According to DFT (r2SCAN), a (104)-oriented GaSi$_{4}$As surface (P2$_{1}$2$_{1}$2$_{1}$) has a surface energy γ of 1.14 J/m2.

At the Boltzmann equation in PET-MAD, on a structure that the potential relaxed and DFT didn't level, CaAs2O6 (P-31m) (temperature: 300) shows a κ$_{C}$/(κ$_{P}$ + κ$_{C}$) at 300 K (phonon BTE, ML potential) of 2.00 %, a relative weight of the four-phonon channel in the scattering of phonons that carry heat, from MLIP-based Boltzmann transport at 300 K of 3.0 %, a phonon MFP at 50% of cumulative κ$_{L}$ at 300 K from the Boltzmann transport equation with an MLIP of 38.7 nm, a κ$_{ph}$(300 K) along a from Boltzmann transport with a machine-learned force field of 22.49 W/m·K, a BTE-calculated LTC along the b axis at 300 K using a machine-learning force field (MLFF) of 22.49 W/m·K and a lattice thermal conductivity κ$_{L}$ in the c direction at 300 K from the phonon BTE with a machine learning interatomic potential of 7.94 W/m·K.